Computed values

Formula & Symmetry & Functional & Result \\
\hline
monoclinic CH$_{6}$MnN$_{10}$ & P2$_{1}$/c & HSE06 hybrid DFT & calculated direct band gap 4.07 eV \\
tetragonal Be$_{2}$LiK$_{2}$F$_{7}$ & P$\bar{4}$2$_{1}$m & HSE06 hybrid DFT & calculated direct band gap 9.64 eV; calculated E$_{gap}$ with SO coupling 9.50 eV \\
monoclinic Au$_{2}$NiGeO$_{4}$ & P2/m & HSE06 hybrid DFT & calculated direct band gap 1.06 eV \\
triclinic C$_{5}$H$_{5}$BF$_{3}$NO & P$\bar{1}$ & HSE06 hybrid DFT & calculated direct band gap 3.84 eV; calculated E$_{gap}$ with SO coupling 3.43 eV \\